- α-molybdenum monoboride: rev-vdW-DF2 energy above this structure for a polymorph in space group Cmcm 0.011 eV atom⁻¹